Simulation summary

Crystal, Space group, Case, Theory, Shortest argon-nitrogen distance [Å], Shortest argon-zirconium distance [Å], Ar–vacancy distance (vacancy on the nearest ideal N site) [Å]
zirconium nitride, Fm-3m, "migration of the Ar interstitial, highest transition state on the 3D diffusion pathway, Ar neighbors N ×4 and Zr ×6, host N moved off-lattice, with Ar dislodging one N and taking its place in the equilibrium geometry", r2SCAN, 2.40, 2.45, 0.34